DFT results

r2SCAN+rVV10 run on Na3Y3PaSe8 (No. 166) finished: mean atomic volume = 27.0 Å³/atom
r2SCAN run on LaCu2Sn (No. 194) finished: reflectivity at 450 nm = 49 %, reflectivity at 550 nm = 51 %, reflectivity at 633 nm = 50 %, reflectivity at 650 nm = 50 %